* GaN (P63mc) at a doping level of 2.7×10²¹ cm⁻³ (6.25% substitution of Ga by Ti), periodic array of neutral dopants, at the undoped r2SCAN lattice, site symmetry m, no spin-orbit coupling: DFT-r2SCAN (remark: not checked against measurements; another form is close in energy, and other methods may prefer it; dopant states pin the Fermi level, so the carrier count is an estimate) mean energy of the second-lowest minority-spin Ti d level in the conduction band (above the valence band edge) 4.77 eV, bottom of the second-lowest minority-spin Ti d level in the conduction band (above the valence band edge) 3.96 eV, top of the second-lowest minority-spin Ti d level in the conduction band (above the valence band edge) 6.44 eV, filling of the second-lowest minority-spin Ti d level in the conduction band 0.0 %, share on Ti of the second-lowest minority-spin Ti d level in the conduction band 58 %